DFT results

compound & symmetry & theory & remark & CBM effective mass [m₀] \\
\hline
NaIF6 & R-3 & DFT-PBEsol & doubtful & 2.92 \\
GaH5K2 & #123 & DFT-PBEsol & - & 0.40 \\
Cl4CuLi3 & #121 & DFT-r2SCAN & - & 0.46 \\
S2SeTeZn4 & #82 & optB88-vdW & - & 0.11 \\
Cd2Cl2P & #12 & DFT-PBEsol & - & 0.34 \\
GaInMo2O8 & #164 & DFT-PBEsol & - & 2.20 \\
BiCuO2 & #194 & DFT-r2SCAN & - & 0.41 \\
HfO6Zr2 & #8 & DFT (LDA) & - & 1.13 \\
AgGaMg2S4 & #121 & DFT-HSE06 & - & 0.24 \\
AlKO4Zn2 & #121 & DFT-r2SCAN & - & 0.31 \\
SbTaO4 & I41/a & WC & - & 0.84 \\
AlKSeTe & #24 & DFT-r2SCAN & - & 0.28 \\
Cd2Cl7Rb3 & #139 & vdW-DF2 & - & 0.41 \\
Bi3SbSe6 & #6 & r²SCAN+D3(BJ) & - & 0.15 \\
BaMgTeSe & Pm & DFT-PBEsol & doubtful & 0.54 \\
CdMg2Se5Zn2 & #160 & DFT-r2SCAN & - & 0.15 \\
Al4CuGaO8 & #160 & DFT (LDA) & - & 0.35 \\
CaCd3Cl4F4 & #6 & HSE06+D3(BJ) & - & 0.44 \\
Ca2O3Sr & #164 & rSCAN & - & 0.55 \\
CuAgHgSiTe4 & I-4 & HSE12 & - & 0.10 \\
ordered Sn0.5Si0.5O2 & #17 & r²SCAN+rVV10 & - & 0.61 \\
ordered BBr0.5I2.5 & #6 & rVV10 & - & 1.47 \\
Cd2Mg2SSe3 & Amm2 & DFT-r2SCAN & - & 0.18 \\
F4Ra4SeTe & #65 & SOGGA & - & 0.23 \\
Al3As3Ga4P4 & #160 & r²SCAN+rVV10+SOC & - & 0.39 \\
K2AlInTe4 & I-42m & DFT (LDA) & - & 0.34 \\
Cd2Hg2SeTe3 & #156 & DFT-HSE06 & doubtful: the gap is so narrow that the bands may be inverted & 0.04 \\
MgO4SiZn & #74 & DFT-PBEsol & - & 0.33 \\
CdCsF6Sc & #149 & DFT-r2SCAN & - & 0.68 \\
Ba3Zn3AsP2H3 & R3 & BLYP & - & 0.14 \\
As2BaMg2Sb2Sr3 & #8 & MS1 & doubtful & 0.38 \\
AuGe2Li & #187 & DFT-HSE06 & doubtful: the gap is so narrow that the bands may be inverted & 0.37 \\